First-principles data

We ran r²SCAN+D3(BJ) on a (110)-oriented surface of Y₃AgZn₂ in P4/mmm (film thickness 10.0 Å) and found that its density of states within about 0.2 eV of the Fermi level is 0.867 states/eV per atom.
We ran r2SCAN meta-GGA on a (001)-oriented surface of ScPtGe in Pnma (film thickness 14.8 Å) (remark: doubtful) and found that its density of states within about 0.2 eV of the Fermi level is 0.457 states/eV per atom.
When a (010)-oriented surface of PtSi₂ in Pnnm (film thickness 12.0 Å) is calculated with r2SCAN meta-GGA, the density of states within about 0.2 eV of the Fermi level is 0.415 states/eV per atom.
When ScZrRuCo in F4̄3m is calculated with DFT (PBEsol), the density of states within about 0.2 eV of the Fermi level is 0.497 states/eV per atom, the mean Fermi velocity is 3.507 10⁵ m/s, the shear modulus (Hill average) is 68.90 GPa, the Young's modulus (Hill average) is 181.4 GPa, the elastic constant C11 is 271.8 GPa and the elastic constant C12 is 111.5 GPa.